- KAuBr3, film, in (100) orientation,, around 11 Å in thickness, indices relative to the ordered structure's axes, outermost Br exchanged for Cl: GGA-PBEsol (remark: doubtful) distance from a substituted site to the nearest host atom in the film 2.315 Å
- ZrNiCuAl (#187): HSE (remark: doubtful: it includes the strain energy of another functional's geometry) formation energy per atom -0.5 eV atom⁻¹
- Pb2O3 (P21/c), (001) surface, 10.8 Å film: HSE theoretical minimum vertical band gap 2.290 eV
- Fe3Se4 (R-3): GGA-PBEsol cell length a 9.014 Å, c-axis lattice parameter 10.16 Å
- (11-20) Fe3Ni5 surface (#160), t_film = 3.7 Å: GGA-PBEsol mean distance to the closest neighbouring atom 2.329 Å, film thickness (nucleus to nucleus) 2.477 Å, shortest nearest-neighbor distance 2.249 Å
- Ge7SSe5Te (#8), As_Se defect (site 4 of 5), substituted fraction x = 1/15: GGA-PBEsol cell length a 6.797 Å, lattice parameter b 3.904 Å, c-axis lattice parameter 23.22 Å, average bond length at the dopant site (6 nearest neighbors) 2.706 Å, volume change per atom -0.643 %
- Rb2TiSb2 (Ibam): PET-OMat-S (machine-learned potential) shear modulus (VRH average) 5.92 GPa, isotropic Young's modulus in the Voigt–Reuss–Hill (VRH) scheme 15.77 GPa, polycrystalline Poisson's ratio ν (Hill average) 0.331, longitudinal wave velocity of the polycrystalline aggregate 2.522 km s⁻¹, polycrystalline shear wave velocity 1.267 km s⁻¹, Debye temperature from elastic constants 122.1 K
- Yb2Sn (#194): r²SCAN electronic density of states near the Fermi level (within about 0.4 eV) 0.115 states/eV per atom
- BaCrS2 (#129), Cu_Cr defect, substituted fraction x = 1/8: vdW-DF-C09 net spin magnetic moment per cell 3.031 μ_B, highest spin magnetic moment among all atomic sites 3.516 μ_B
- Ge3C2 (Imm2), (110) surface, 8.1 Å film: r²SCAN surface formation energy 1.8 J/m2
- Al4As3Sb (I-42m), Bi substituting for Sb, 1 in 4: GGA-PBEsol substitutional energy 0.6 eV
- Ba2AuN2 (C2/c), (010) surface, 8.5 Å film: HSE theoretical band gap 0.3 eV